DFT results

β-Si3N4(0001) with surface group densities of 6.0 nm⁻² for NH2 and 6.0 nm⁻² for NH, etch step (*N)SiF3 + H2S(g) → *NH + SiF3(SH)(g) (H2S breaking the last Si-N back bond; once the site has reacted with 2 HF; the site also has a dative bond), 1.50 nm² slab model by r²SCAN+rVV10 (remark: other bonds change too; the reference surface relaxed to a lower form) -> product N-H bond length (new bond) 1.01 angstrom